First-principles data

Calculations on CoMn (space group C2/m) with GGA-PBE yield an average distance from the Mn site to its 8 nearest neighbors of 2.457 Å. With GGA-PBEsol, we obtain for Fe9MnPtPd (space group Pm) an average distance from the Mn site to its 8 nearest neighbors of 2.440 Å.